Computed values

## zinc-blende ZnSe, lithium-chlorine pair (Li_{Zn}–Cl_{Se}), charge 0, atom: Cl with 1 Li at 2.46 Å and 3 Zn at 2.57 to 2.58 Å, part of the defect
PBEsol ΔSCF on r2SCAN geometries results
remark: such values missed their lab check, which had only other elements
core-level Cl 2p binding-energy shift (relative to Cl on Se's site at charge +1): -0.24 eV